First-principles data

Cu_6/graphene (lowest-energy geometry found, no chemical reaction with the support) was studied in DFT-PBEsol (remark: the same calculation in r2SCAN+rVV10 missed its lab check), where its energy released per atom when isolated adatoms aggregate into the cluster (positive if exothermic) equals 1.75 eV, its dissociation energy for loss of one atom as an isolated adatom equals 2.39 eV, its ΔE per atom relative to bulk metal equals 1.77 eV, its per-atom atomization energy of the supported cluster, to free atoms and the bare surface equals 2.30 eV, its fragmentation energy into adsorbed clusters of 4 and 2 atoms equals 2.29 eV and its fragmentation energy into adsorbed clusters of 3 and 3 atoms equals 2.53 eV.
W4 on F-terminated α-Al₂O₃(0001) (bridging F density 15.3 nm⁻²) (lowest-energy geometry found, no chemical reaction with the support) was studied in r2SCAN+rVV10 (remark: this method missed its lab check), where its energy released per atom when isolated adatoms aggregate into the cluster (positive if exothermic) equals 3.31 eV, its dissociation energy for loss of one atom as an isolated adatom equals 5.14 eV, its ΔE per atom relative to bulk metal equals 4.87 eV, its per-atom atomization energy of the supported cluster, to free atoms and the bare surface equals 3.48 eV and its fragmentation energy into adsorbed clusters of 2 and 2 atoms equals 5.72 eV.
Al4 cluster on freestanding monolayer MoS₂ with one in 16 top S atoms missing (lowest-energy geometry found, no chemical reaction with the support) was studied in r2SCAN+rVV10 (remark: this method missed its lab check; each separated part has a vacancy of its own), where its energy released per atom when isolated adatoms aggregate into the cluster (positive if exothermic) equals 0.01 eV, its dissociation energy for loss of one atom as an isolated adatom equals 0.06 eV and its fragmentation energy into adsorbed clusters of 2 and 2 atoms equals -0.47 eV.
a 3-atom Rh cluster on monolayer MoSe2 (lowest form found, unreacted with the surface) was studied in r2SCAN+rVV10 (remark: this method missed its lab check; rests on an intact structure that is metastable against reacting with the surface), where its energy released per atom when isolated adatoms aggregate into the cluster (positive if exothermic) equals 0.46 eV, its dissociation energy for loss of one atom as an isolated adatom equals 0.84 eV, its ΔE per atom relative to bulk metal equals 2.64 eV and its per-atom atomization energy of the supported cluster, to free atoms and the bare surface equals 3.14 eV.
a 3-atom Rh cluster on α-cristobalite SiO2(101) with 4.9 Cl per nm² (lowest form found, unreacted with the surface) was studied in rev-vdW-DF2 (remark: the same calculation in r2SCAN+rVV10 missed its lab check; rests on an intact structure that is metastable against reacting with the surface; the heaped form may be barely stable, or a saddle), where its energy released per atom when isolated adatoms aggregate into the cluster (positive if exothermic) equals 1.00 eV, its dissociation energy for loss of one atom as an isolated adatom equals 1.88 eV, its ΔE per atom relative to bulk metal equals 3.46 eV and its per-atom atomization energy of the supported cluster, to free atoms and the bare surface equals 2.65 eV.
Within rev-vdW-DF2, Ta6 cluster adsorbed on clean GaN(101̄0) (lowest-energy geometry found, no chemical reaction with the support) (remark: the same calculation in r2SCAN+rVV10 missed its lab check; a larger cell may hold a lower, longer shape; rests on an intact structure that is metastable against reacting with the surface; the flat form isn't level) is found to have an energy released per atom when isolated adatoms aggregate into the cluster (positive if exothermic) of 0.32 eV, a dissociation energy for loss of one atom as an isolated adatom of 0.46 eV, a ΔE per atom relative to bulk metal of 1.66 eV, a per-atom atomization energy of the supported cluster, to free atoms and the bare surface of 6.60 eV, a fragmentation energy into adsorbed clusters of 4 and 2 atoms of 1.63 eV and a fragmentation energy into adsorbed clusters of 3 and 3 atoms of 2.03 eV.
Within r2SCAN+rVV10, 3-atom W cluster on the Ru(0001) surface (lowest-energy geometry found, no chemical reaction with the support) (remark: this method missed its lab check) is found to have an energy released per atom when isolated adatoms aggregate into the cluster (positive if exothermic) of -0.02 eV, a dissociation energy for loss of one atom as an isolated adatom of 0.19 eV, a ΔE per atom relative to bulk metal of 1.54 eV and a per-atom atomization energy of the supported cluster, to free atoms and the bare surface of 6.81 eV.
Al2 cluster adsorbed on clean ZrN(100) (lowest-energy geometry found, no chemical reaction with the support) was studied in DFT-PBEsol (remark: the same calculation in r2SCAN+rVV10 missed its lab check), where its energy released per atom when isolated adatoms aggregate into the cluster (positive if exothermic) equals 0.28 eV, its dissociation energy for loss of one atom as an isolated adatom equals 0.55 eV, its ΔE per atom relative to bulk metal equals 0.17 eV and its per-atom atomization energy of the supported cluster, to free atoms and the bare surface equals 3.64 eV.
a 6-atom W cluster on TiN(111), with a full layer of O in the places of the next N, and H on one O in three (lowest-energy geometry found, no chemical reaction with the support) was studied in r2SCAN+rVV10 (remark: this method missed its lab check; a larger cell may hold a lower, longer shape; rests on an intact structure that is metastable against reacting with the surface; an idealized termination), where its energy released per atom when isolated adatoms aggregate into the cluster (positive if exothermic) equals 2.60 eV, its dissociation energy for loss of one atom as an isolated adatom equals 4.08 eV, its ΔE per atom relative to bulk metal equals 3.23 eV, its per-atom atomization energy of the supported cluster, to free atoms and the bare surface equals 5.12 eV, its fragmentation energy into adsorbed clusters of 4 and 2 atoms equals 6.64 eV and its fragmentation energy into adsorbed clusters of 3 and 3 atoms equals 7.08 eV.
2-atom Bi cluster on the Cu(111) surface (lowest-energy geometry found, no chemical reaction with the support) was studied in r2SCAN+rVV10 (remark: this method missed its lab check), where its energy released per atom when isolated adatoms aggregate into the cluster (positive if exothermic) equals 0.15 eV, its dissociation energy for loss of one atom as an isolated adatom equals 0.30 eV and its per-atom atomization energy of the supported cluster, to free atoms and the bare surface equals 3.14 eV.
a 4-atom Mo cluster on monolayer 1T-SnS2 (lowest form found, unreacted with the surface) was studied in rev-vdW-DF2 (remark: the same calculation in r2SCAN+rVV10 missed its lab check; rests on an intact structure that is metastable against reacting with the surface; a cluster reacted with the surface in this method; the flat form isn't level), where its energy released per atom when isolated adatoms aggregate into the cluster (positive if exothermic) equals 0.24 eV, its dissociation energy for loss of one atom as an isolated adatom equals 1.84 eV, its ΔE per atom relative to bulk metal equals 1.62 eV and its per-atom atomization energy of the supported cluster, to free atoms and the bare surface equals 5.14 eV.
Mo_4/CH₃–Si(111) (one CH₃ on each top-layer Si atom) (lowest-energy geometry found, no chemical reaction with the support) was studied in DFT-PBEsol (remark: the same calculation in r2SCAN+rVV10 missed its lab check; an atom lies within the surface; includes the cost of raising sunken adatoms to the surface; rests on an intact structure that is metastable against reacting with the surface), where its energy released per atom when isolated adatoms aggregate into the cluster (positive if exothermic) equals -0.15 eV and its dissociation energy for loss of one atom as an isolated adatom equals 1.24 eV.
Within DFT-PBEsol, Ru4 cluster adsorbed on clean RuAl(110) (lowest-energy geometry found, no chemical reaction with the support) (remark: the same calculation in r2SCAN+rVV10 missed its lab check) is found to have an energy released per atom when isolated adatoms aggregate into the cluster (positive if exothermic) of 0.44 eV, a dissociation energy for loss of one atom as an isolated adatom of 1.01 eV, a ΔE per atom relative to bulk metal of 1.20 eV, a per-atom atomization energy of the supported cluster, to free atoms and the bare surface of 6.57 eV and a fragmentation energy into adsorbed clusters of 2 and 2 atoms of 1.15 eV.
Within r2SCAN+rVV10, Mo_5/CoSi₂(111) (bare, Si-Co-Si-terminated) (lowest-energy geometry found, no chemical reaction with the support) (remark: this method missed its lab check; a larger cell may hold a lower, longer shape; rests on an intact structure that is metastable against reacting with the surface) is found to have an energy released per atom when isolated adatoms aggregate into the cluster (positive if exothermic) of -0.94 eV, a dissociation energy for loss of one atom as an isolated adatom of -1.64 eV, a ΔE per atom relative to bulk metal of 0.92 eV and a per-atom atomization energy of the supported cluster, to free atoms and the bare surface of 5.06 eV.
Within rev-vdW-DF2, a 3-atom W cluster on β-Si3N4(0001) with 6.0 Si-H and 6.0 NH per nm² (lowest-energy motif found, surface reactions not excluded) (remark: the same calculation in r2SCAN+rVV10 missed its lab check; it reacts with the surface, and a lower structure may well be missing) is found to have an energy released per atom when isolated adatoms aggregate into the cluster (positive if exothermic) of 2.28 eV, a ΔE per atom relative to bulk metal of 3.19 eV and a per-atom atomization energy of the supported cluster, to free atoms and the bare surface of 5.54 eV.
Within DFT-PBEsol, a 2-atom Ta cluster on monolayer 1T-HfS2 (lowest form found, unreacted with the surface) (remark: the same calculation in r2SCAN+rVV10 missed its lab check; rests on an intact structure that is metastable against reacting with the surface) is found to have an energy released per atom when isolated adatoms aggregate into the cluster (positive if exothermic) of -0.53 eV, a dissociation energy for loss of one atom as an isolated adatom of -1.07 eV, a ΔE per atom relative to bulk metal of 3.12 eV and a per-atom atomization energy of the supported cluster, to free atoms and the bare surface of 5.81 eV.